compound  symmetry  system  functional  result
Co-Ni-Al compound CoNi2Al8  #2  constrained to the CoNi2Sn8 lattice  DFT (r2SCAN)  bulk modulus K 20 GPa
Cd-Ga compound CdGa3  #65  +2% axial strain in the [010] direction  hybrid DFT (HSE06)  calculated Eg 0.0 eV
hafnium zirconium vanadium sulfide HfZrVS6  #8  AFM stacking of FM (001) layers  rVV10  mean atomic volume 21 A^3/atom
Mg2GeO4  Fd-3m  -  optB88-vdW  hole effective mass mh* harmonically averaged over directions 0.895 m_e